Calculated properties

Within vdW-DF-C09, NbWMo2S8 (Pmm2) (-2% uniaxial strain along [010]) is found to have a N(E) within ~0.4 eV of E_F of 0.240 states/eV per atom. Within SevenNet-l3i5 (machine-learned potential), GaTi6As (No. 187) (biaxial ε_∥ = +2%, (0001) plane) is found to have a total energy per atom referenced to zero strain of 5.846 meV atom⁻¹ and an average in-plane stress (σ_xx + σ_yy)/2 (tensile > 0) of 2.800 GPa. A freestanding sheet of VHfS4 (ε_yy = +1.6%, other strain components zero, y in-plane and ⊥ shortest lattice vector) was studied in MACE-MPA-0 (machine-learned potential), where its total energy per atom referenced to zero strain equals 1.853 meV atom⁻¹ and its 2D uniaxial stress σ (positive in tension) equals 1.052 N/m. Ta2LuScO8 (No. 3) (uniaxial strain ∥ [001]: +1.5%) was studied in PET-OMat-S (machine-learned potential), where its total energy per atom referenced to zero strain equals 1.841 meV atom⁻¹ and its uniaxial stress (tension positive) equals 3.188 GPa. A freestanding sheet of MoNbTe4 was studied in optB88-vdW, where its computed band gap equals 0.00 eV. TiZrSrBaO6 (No. 47) was studied in SevenNet-0 (machine-learned potential), where its volume per atom equals 13.9 Å^3/atom. IrCo (R-3m) (+2.4% uniaxial strain along [11-20]) was studied in DFT-LDA, where its volume per atom equals 12.3 Å^3/atom. Within EAM (force field), Ni2Pd3CoFe2 (No. 47) (biaxial ε_∥ = +3%, (100) plane) is found to have a total energy per atom referenced to zero strain of 5.926 meV atom⁻¹ and an average in-plane stress (σ_xx + σ_yy)/2 (tensile > 0) of 2.016 GPa. Ta2O5 (Pmmn) was studied in GGA-PBE (remark: doubtful: it includes the strain energy of another functional's geometry), where its ΔH_f equals -2.80 eV per atom. Measurements on Ta2O5 (β) find a formation enthalpy of -489 kcal/mol (powder, 298.15 K, combustion bomb calorimetry). Si3C2Ge (P3m1) was studied in PET-OMat-S (machine-learned potential), where its volume per atom equals 13.3 Å^3/atom. Al2ZnNi (No. 11) (biaxial ε_∥ = -1%, (010) plane) was studied in GGA-PBE, where its volume per atom equals 14.2 Å^3/atom. Within PET-OMat-S (machine-learned potential), Pt2Ti2SiGe (No. 115) (biaxial ε_∥ = +1.6%, (001) plane) is found to have a volume per atom of 17.7 Å^3/atom.